{"formula": "OsN2", "sg": "Pnnm", "xc": "HSEsol", "calculated VBM–CBM gap [eV]": 0.00}
{"formula": "K2 O4 Rb1 Re1", "sg": "I-4, tetragonal", "xc": "LC-ωPBE", "remark": "without LO-TO splitting", "maximum zone-center phonon frequency (no LO-TO splitting) [1/cm]": 911}
{"formula": "SrAuSi", "sg": "I-4m2", "xc": "HSE12s", "calculated VBM–CBM gap [eV]": 0.00}
{"formula": "B1 In3 N3 P1", "sg": "Amm2, orthorhombic", "xc": "PET-OMat-S (machine-learned potential)", "enthalpy of formation [eV/atom]": -0.02}
{"formula": "gamma-P₃N₅", "case": "-3% strain along the [100] axis, no transverse cell relaxation", "xc": "GLLB-SC", "calculated VBM–CBM gap [eV]": 5.04, "experimental value": "P3N5 (amorphous): optical gap = 5.1 eV (film, approximate value)"}
{"formula": "Ge3 Si1 Sn4", "sg": "Cm, monoclinic", "xc": "r2SCAN", "softest optical mode frequency at q = 0 (negative if unstable) [1/cm]": 41.71}
{"formula": "F3 O4 Sb1 Sn3", "sg": "R3, rhombohedral", "xc": "SevenNet-0 (machine-learned potential)", "remark": "without LO-TO splitting", "maximum zone-center phonon frequency (no LO-TO splitting) [1/cm]": 640}
{"formula": "HgInPSe", "sg": "R3m", "xc": "r2SCAN", "enthalpy of formation [eV/atom]": -0.32}